{"compound": "clean Cu(100) surface", "system": "butanethiol adsorbed, 1.01 nm² cell, gas at 10 Pa", "method": "transition-state theory on rev-vdW-DF2//r²SCAN+rVV10", "remark": "this method missed its lab check on desorption", "log10 θeq of the intact molecule at 250 °C, neglecting reactions": -4.0}
{"compound": "tetragonal (P42/nmc) Hf0.5Zr0.5O2 with Sn on 6.25% of the cation sites and uncompensated vacancies on 3.12% of the O sites", "system": "stress-free, one quasi-random Hf15Zr15Sn2O62 cell", "method": "DFT (LDA)", "remark": "not checked against measurements", "short lattice constant of the pseudocubic cell [angstrom]": 5.029, "median of the three pseudocubic lattice parameters [angstrom]": 5.032, "largest of the three pseudocubic cell lengths [angstrom]": 5.118}